Calculated properties

Within PBEsol ΔSCF on r²SCAN+rVV10 geometries, a surface Zn atom (bonded to 2 O and 2 F, and to Cl of the adsorbate; 2.6 Å below the adsorbate-free surface's top heavy atom) beside intact adsorbed MoO2Cl2 on fluorinated ZnO(10-10) (wurtzite) with F at 11.9 per nm² (surface concentration Γ = 0.75 nm⁻²) (remark: its lab check passed, but had no case like this; the surface is metastable, as it has a lower form; partly dissociated, with a bond stretched by over 18%; its calibration, in a metal, may not carry over; at best metastable, as a reacted form is lower; a bond of the surface opens) is found to have an EB(Zn 2p3/2) (adsorbate-free surface E_vac = 0, calibrated to one experimental line) of 1028.17 eV.